DFT results

formula, symmetry, system, functional, remark, result
2H-tungsten(IV) sulfide, P6₃/mmc, "Cl_S-Hᵢ complex, 2H polytype, at the measured lattice, charge 0, Cs symmetry, local vibrational mode: the 2nd highest of 6, a bend or wag of H across its bonds to W and Cl", GGA-PBEsol, -, harmonic wavenumber 744 cm-1
β-Si3N4(0001) with 6.0 NH2 and 6.0 NH per nm², -, "band of the N-H stretch of NH bonded to two Si (one mode per cell) at the reacting site after the step N-H* + Hf(OMe)4 → N-Hf(OMe)3* + MeOH, 1.5 nm² cell", r2SCAN+rVV10, such values missed their lab check in r2SCAN+rVV10; the product may have lower forms, harmonic wavenumber 3510 cm-1; anharmonic wavenumber (Morse estimate) 3351 cm-1; harmonic wavenumber with D in place of H 2564 cm-1
pristine Ru(0001), -, "band of the symmetric Ru-C stretch of CH3 bonded to three Ru (one mode per cell) at the reacting site before the step Me* → CH2* + H* (earlier: Me is adsorbed alone), A_cell = 1.0 nm²", GGA-PBEsol, such values missed their lab check in r2SCAN+rVV10, harmonic wavenumber 418 cm-1
α-aluminum(III) oxide, R3̄c, "Y_Al-Oᵢ complex, charge 0, C1 symmetry, local vibrational mode: the 2nd highest of 2, mainly a stretch of Al-O", HSE06 at r2SCAN's lattice, "its lab check passed, but had no case like this; may lie within the host's longitudinal optical band", harmonic wavenumber 909 cm-1
adsorbate-free Si(001)-(2x1), -, "band of the Si-H stretch of SiH bonded to Ge and two Si (one mode per cell) at the reacting site after the step SiH3Cl(g) → SiH2Cl* + H* (at the two atoms of one dimer (bare Si and bare Ge)), A_cell = 2.4 nm²", GGA-PBEsol, the product may have lower forms, harmonic wavenumber 2094 cm-1
OH-terminated α-cristobalite SiO₂(101) with 4.9 single Si-OH groups per nm², -, "band of the O-H stretch of weakly hydrogen-bonded OH bonded to Si (one mode per cell) at the reacting site before the step O-SiMe3* + SiH2Cl2 → O-SiH2Cl* + SiMe3Cl (earlier: SiMe3(NMe2) binds at O-H and loses NMe2 as HNMe2), A_cell = 1.6 nm²", GGA-PBEsol, such values missed their lab check in r2SCAN+rVV10, harmonic wavenumber 3491 cm-1
W(110)-(2×1)-O with O in threefold hollows at half-monolayer coverage, -, "band of the antisymmetric N-C stretch of CH3 bonded to N (mixed with the rock of CH3 bonded to N; one mode per cell) at the reacting site after the step SiMe3(NMe2) → SiMe3* + NMe2*, A_cell = 1.1 nm²", GGA-PBEsol, such values missed their lab check in r2SCAN+rVV10; the product may have lower forms, harmonic wavenumber 996 cm-1
germanium, -, "Ga_Ge-Liᵢ complex, at the measured lattice, charge 0, C3v symmetry, local vibrational mode: the 2nd highest of 2, 2-fold degenerate", r²SCAN, -, "harmonic wavenumber 367 cm-1; harmonic wavenumber (64-site cell, one k-point) 370 cm-1; harmonic wavenumber (⁶Li in place of ⁷Li at the defect's Li) 391 cm-1"
a-HfO₂ surface at a coverage of 6.7 OH/nm², -, "band of the bend of OH bonded to two Hf (the highest in wavenumber of 5 such; one mode per cell) at the reacting site before the step O-HfCl3* + H2O → O-HfCl2(OH)* + HCl (earlier: HfCl4 binds at O-H and loses Cl as HCl), A_cell = 1.2 nm²", GGA-PBEsol, "such values missed their lab check in r2SCAN+rVV10; one small patch, and a learned potential made the glass", harmonic wavenumber 1299 cm-1
cubic BAs, F-43m, "C on As's site next to C on As's site, charge 0, Cs symmetry, local vibrational mode: the highest of 12 found about its light atoms, mainly a stretch of B-C", r²SCAN, the structure may be metastable in r2SCAN; a nearby empty level may soften the modes too much; further local modes may be missing, "harmonic wavenumber 948 cm-1; harmonic wavenumber (64-site cell, one k-point) 924 cm-1; harmonic wavenumber (¹³C in place of ¹²C at both of the defect's C) 928 cm-1; harmonic wavenumber (¹⁰B in place of ¹¹B at a B 1.59 Å from the defect's C) 968 cm-1"
bare Mo(110), -, "band of the rock of CH3 bonded to C (mixed with the wag of CH2 bonded to C and Zn; the 2nd highest in wavenumber of 5 such; one mode per cell) at the reacting site after the step ZnEt2 → ZnEt* + Et*, 1.1 nm² cell", GGA-PBEsol, such values missed their lab check in r2SCAN+rVV10; the product may have lower forms, harmonic wavenumber 1096 cm-1
pristine Ir(111), -, "band of the symmetric Ir-N stretch of N bonded to two C and two Ir (mixed with the torsion of CH3 bonded to N; motion of the slab's own bonds; one mode per cell) at the reacting site after the step SiMe3* → SiMe2* + Me* (earlier: SiMe3(NMe2) dissociates at its bond to NMe2), A_cell = 1.0 nm²", GGA-PBEsol, such values missed their lab check in r2SCAN+rVV10; the product may have lower forms, harmonic wavenumber 312 cm-1
pristine Rh(111), -, "gain peak (mostly the umbrella of CH3 bonded to In) in the infrared difference spectrum (after less before, reacting groups only, field normal to the surface, 20 cm-1 line width) of the step InMe3 → InMe2* + Me*, A_cell = 1.0 nm²", r2SCAN+rVV10, such values missed their lab check in r2SCAN+rVV10; the product may have lower forms, harmonic wavenumber 1121 cm-1
3C-carborundum, F4̄3m, "B_Si-Hᵢ complex, 3C polytype, charge 0, C3v symmetry, local vibrational mode: the highest of 2, mainly a stretch of C-H", r²SCAN, -, harmonic wavenumber 3088 cm-1; harmonic wavenumber (D in place of the defect's H) 2252 cm-1; harmonic wavenumber (¹³C in place of ¹²C at a C 1.09 Å from the defect's H) 3081 cm-1
gallium mononitride, -, "S_N-v_Ga complex, charge +1, C3v symmetry, local vibrational mode: the only one, 2-fold degenerate, in a phonon gap", RPBE at r2SCAN's lattice, "its lab check passed, but had no case like this; the ground state's spin is unsure", harmonic wavenumber 338 cm-1
zinc monoxide, -, "Ag_Zn-Liᵢ complex, charge 0, Cs symmetry, local vibrational mode: the highest of 6", r²SCAN, "its lab check passed, but had no case like this", harmonic wavenumber 742 cm-1; harmonic wavenumber (⁶Li in place of ⁷Li at the defect's Li) 786 cm-1
2H-MoS2, P63/mmc, "Re on Mo's site next to interstitial H, 2H polytype, at the measured lattice, charge 0, Cs symmetry, local vibrational mode: the 2nd highest of 3, a bend or wag of H across its bond to S", r²SCAN, -, harmonic wavenumber 837 cm-1; harmonic wavenumber (D in place of the defect's H) 599 cm-1
zinc monoselenide, -, "Hᵢ, charge -1, C2v symmetry, local vibrational mode: the 3rd highest of 3, a bend or wag of H across its bonds to Zn and Zn", HSE06 at r2SCAN's lattice, the structure may be metastable in r2SCAN, "harmonic wavenumber (64-site cell, one k-point) 750 cm-1"
a-InGaZnO₄ surface at a coverage of 6.9 OH/nm², -, "band of the Ga-O stretch of O bonded to Al, Ga and In (mixed with the symmetric In-O stretch of O bonded to Al, Ga and In; one mode per cell) at the reacting site after the step O-H* + O-AlMe2* → (O)2AlMe* + CH4 (earlier: AlMe3 monomer binds at O-H and loses Me as CH4), A_cell = 1.2 nm²", r2SCAN+rVV10, "such values missed their lab check in r2SCAN+rVV10; one small patch, and a learned potential made the glass; noisy force constants; the product may have lower forms", harmonic wavenumber 511 cm-1; harmonic wavenumber with D in place of H 496 cm-1